crystal & case & functional & remark & result \\
\hline
adsorbate-free Ru(0001) & surface Ru atom (bonded to 9 Ru, and to N of the adsorbate; 0.1 Å above the adsorbate-free surface's top heavy atom; one of 2 alike) beside the adsorbed product of the step NH2* → NH* + H* (earlier: NH2 is adsorbed alone), surface concentration Γ = 0.99 nm⁻² & PBEsol ΔSCF on r²SCAN+rVV10 geometries & the product may have lower forms & Ru 3d5/2 core-electron binding energy (CEBE) from EF on a scale anchored to one measured line 279.91 eV; Ru 3d5/2 BE shift from the substrate signal -0.08 eV \\
pristine RuAl(110) & surface Ru atom (bonded to H, 6 Al and 4 Ru; level with the adsorbate-free surface's top heavy atom; one of 2 alike) beside intact adsorbed HNEt2, surface concentration Γ = 1.00 nm⁻² & PBEsol ΔSCF on r²SCAN+rVV10 geometries & its lab check passed, but had no case like this; its calibration, in a metal, may not carry over & Ru 3d5/2 core-electron binding energy (CEBE) from EF on a scale anchored to one measured line 278.58 eV \\
adsorbate-free Ir(111) & Ru atom (in C10H8Ru; bonded to 10 C, and to 2 Ir of the surface) of reacted RuCp2 (split into C10H8Ru (on Ir) and 2 × H (on Ir)), surface concentration Γ = 0.98 nm⁻² & PBEsol ΔSCF on r²SCAN+rVV10 geometries & its lab check passed, but had no case like this; its calibration, in a metal, may not carry over; other products may be lower; less sure for a transition metal in a compound & Ru 3d5/2 core-electron binding energy (CEBE) from EF on a scale anchored to one measured line 280.64 eV \\